Calculated properties

## RbK₂P (space group Fm3̄m, #225)
QSGW results
QSGW direct band gap: 2.68 eV

## PdSiS₃ (space group Pbam, #55)
QSGW results
QSGW direct band gap: 3.22 eV

## Cd₃SeS₂ (space group Cmc2₁, #36)
QSGW results
QSGW direct band gap: 2.77 eV

## Cd₂SeI₂ (space group P3̄m1, #164)
QSGW results
QSGW direct band gap: 2.77 eV